DFT results

crystal	case	functional	remark	IR intensity per cell with the field normal to the surface [km/mol]
Si(100)-(2×1) surface made up of H–Si–Si–OH dimers with all OH groups on one side of the row	band of the rock of CH3 bonded to C (mixed with the rock of CH3 bonded to N; C-C stretch of CH3 bonded to C; the highest in wavenumber of 3 such; 4 modes per cell) at the reacting site after the step O-H* + Hf(NEtMe)4 → O-Hf(NEtMe)3* + HNEtMe, 1.2 nm² cell	rev-vdW-DF2	not checked against measurements; the product may have lower forms	8.5
a-SiO$_2$ (4.1 OH/nm²)	band of the bend of OH bonded to Si (the 4th highest in wavenumber of 4 such; 4 modes per cell) at the reacting site before the step O-H* + HfCl4 → O-HfCl3* + HCl, 1.5 nm² cell	r2SCAN+rVV10	not checked against measurements; one small patch, and a learned potential made the glass	130